{"formula": "Bi2 O6 Pb1", "sg": "P-31m", "xc": "optB88-vdW", "elastic stiffness coefficient c44 [GPa]": 36.80, "ν (Hill average)": 0.314, "vL (polycrystal) [km/s]": 3.933, "transverse elastic wave velocity in the polycrystal [km/s]": 2.049, "Debye temperature from elastic constants [K]": 266.7}